First-principles data

Compound & Space group & Method & Shear modulus [GPa] & Young's modulus (Y) [GPa] & ν & ρ [g/cm³] & Bulk modulus of elasticity [GPa] & Universal anisotropy index A^U \\
\hline
Ti4MoC5 & R-3m & r²SCAN & 207 & 499 & 0.20 & 5.68 & 282 & 0.03 \\